Calculated properties

Calculations on PtCu6Zn [P4/mmm] with r2SCAN yield a plasma frequency of 6.16 eV, a rms Fermi velocity of 7.92 ×10⁵ m/s, a resistivity times mean free path of 10.9 ×10⁻¹⁶ Ω m², a lowest plasma frequency of 6.03 eV, a highest plasma frequency of 6.42 eV and a resistivity times mean free path along best axis of 10.2 ×10⁻¹⁶ Ω m².
Calculations on La2SiAs [Cmcm] with r2SCAN+rVV10 yield a plasma frequency of 2.33 eV, a rms Fermi velocity of 3.59 ×10⁵ m/s, a resistivity times mean free path of 33.8 ×10⁻¹⁶ Ω m², a lowest plasma frequency of 1.71 eV, a highest plasma frequency of 2.98 eV and a resistivity times mean free path along best axis of 21.0 ×10⁻¹⁶ Ω m².
With r2SCAN, we obtain for Th2Cu4GaSi3 [P-4m2] a plasma frequency of 3.58 eV, a rms Fermi velocity of 5.96 ×10⁵ m/s, a resistivity times mean free path of 24.8 ×10⁻¹⁶ Ω m², a lowest plasma frequency of 2.61 eV, a highest plasma frequency of 3.97 eV and a resistivity times mean free path along best axis of 21.2 ×10⁻¹⁶ Ω m².
With r2SCAN, we obtain for NbB3 [C2/c] a plasma frequency of 4.75 eV, a rms Fermi velocity of 5.85 ×10⁵ m/s, a resistivity times mean free path of 13.5 ×10⁻¹⁶ Ω m², a lowest plasma frequency of 4.08 eV, a highest plasma frequency of 5.11 eV and a resistivity times mean free path along best axis of 11.8 ×10⁻¹⁶ Ω m².
With r2SCAN, we obtain for Ti4V3Cr5 [Amm2] a plasma frequency of 2.98 eV, a rms Fermi velocity of 2.12 ×10⁵ m/s, a resistivity times mean free path of 13.5 ×10⁻¹⁶ Ω m², a lowest plasma frequency of 1.31 eV, a highest plasma frequency of 3.57 eV and a resistivity times mean free path along best axis of 9.82 ×10⁻¹⁶ Ω m².
Calculations on Co8RuSe8 [Fm-3m] with r2SCAN yield a plasma frequency of 1.35 eV, a rms Fermi velocity of 1.67 ×10⁵ m/s and a resistivity times mean free path of 49.8 ×10⁻¹⁶ Ω m².
Calculations on Mg4InSn3 [Pmmm] with r2SCAN yield a plasma frequency of 8.56 eV, a rms Fermi velocity of 13.2 ×10⁵ m/s, a resistivity times mean free path of 9.26 ×10⁻¹⁶ Ω m², a lowest plasma frequency of 7.69 eV, a highest plasma frequency of 9.09 eV and a resistivity times mean free path along best axis of 8.56 ×10⁻¹⁶ Ω m².
Calculations on La3Ni7Rh2 [R-3m] with r2SCAN yield a plasma frequency of 2.27 eV, a rms Fermi velocity of 2.14 ×10⁵ m/s, a resistivity times mean free path of 23.6 ×10⁻¹⁶ Ω m², a lowest plasma frequency of 2.24 eV, a highest plasma frequency of 2.32 eV and a resistivity times mean free path along best axis of 22.6 ×10⁻¹⁶ Ω m².